Computed values

beta-Ga2Se3, scandium at the gallium position (site 2 of 2), substitution level 1/20; DD-RSH-CAM; theoretical maximum gap around the Fermi energy 2.516 eV; theoretical ε(lowest unoccupied) − ε(highest occupied) 2.516 eV; vs measured: undoped Ga2Se3 (β, Cc): band gap 1.96 eV (300 K, indirect, electroabsorption)
R-Nb2O5 in C2/m, (010) surface, 3.8 Å film; DFT (r2SCAN); IP 7.0 eV; vs measured: Nb2O5 (phase not stated): ionisation energy 7.79 eV
YHfCo4 in F-43m, No. 216, calcium at the yttrium position, substitution level 1/4; MS0; mean density of states in a window of roughly ±0.4 eV centred on EF 0.628 states/eV per atom; spin polarization P close to the Fermi level 2.15 %; total spin moment ms of the cell 13.44 μB; maximum local spin moment 1.060 μB
ScSeS in P-1, No. 2, neutral scandium vacancy, pure-element reservoirs, 36-atom supercell; DFT (r2SCAN); energy of formation 7.7 eV